First-principles data

Within r²SCAN, LuAgSSe in R-3m, #166 is found to have a static relative permittivity of 21.
CsRb2MgBr5 in Immm, #71 (biaxially strained by +0.75% in the (100) plane) was studied in r2SCAN+D3(BJ), where its static relative permittivity equals 6.
Li4HF3 in Pm-3m, #221 (+2.25% shear deformation between [110] and [001]) was studied in r²SCAN, where its static relative permittivity equals 9.
Sr2SnO2S2 in C2/m, #12 was studied in r²SCAN, where its static relative permittivity equals 17.